DFT results

formula & space group & functional & remark & enthalpy of formation [eV/atom] & measured \\
\hline
HfWO$_{5}$ & Amm2, orthorhombic & LDA & - & -2.98 & - \\
CaSrTi$_{2}$O$_{6}$ & P4/mmm, tetragonal & GGA-PBEsol & - & -3.25 & - \\
PtPdGeSi & P4mm, tetragonal & PET-OMat-S (machine-learned potential) & - & -0.43 & - \\
ZrCl$_{4}$ (zirconium chloride) & P2/c, monoclinic & r2SCAN+D3(BJ) & - & -2.14 & formation enthalpy -981.1 kJ/mol \\
Ga$_{3}$TeSe$_{2}$ & Cm, monoclinic & PBE+D3(BJ) & - & -0.46 & - \\
TiBiO3 & Pm-3m & r²SCAN & - & -2.12 & - \\
Ba$_{3}$ZrTi$_{2}$O$_{9}$ & P4/mmm, tetragonal & MACE-MPA-0 (machine-learned potential) & - & -3.26 & - \\
CdMgSSe & P3m1 & PET-OMAD-S (machine-learned potential) & - & -0.96 & - \\
B4N3As & Imm2 & MACE-MPA-0 (machine-learned potential) & doubtful: it includes the strain energy of another functional's geometry & -0.32 & - \\
TiSn$_{3}$S$_{8}$ & R$\bar{3}$m, rhombohedral & GGA-PBE & doubtful: it includes the strain energy of another functional's geometry & -0.56 & - \\
BaGeCO & P3m1, trigonal & PBE+D3(BJ) & - & -0.57 & - \\
Ti3AlC & Pm-3m & MS2 & doubtful: it includes the strain energy of another functional's geometry & -0.61 & - \\
SnTiO$_{2}$Se & Pmm2, orthorhombic & GGA-PBE & - & -1.63 & - \\
ReMoS$_{2}$Se$_{2}$ & P3m1, trigonal & SCAN & doubtful: it includes the strain energy of another functional's geometry & -0.48 & - \\
Nb6AlBi & Pm-3 & GGA-PBE & doubtful: it includes the strain energy of another functional's geometry & -0.07 & - \\
NaLaTi$_{2}$O$_{6}$ (sodium lanthanum titanate) & Fm$\bar{3}$m, cubic & GGA-PBE & - & -3.02 & - \\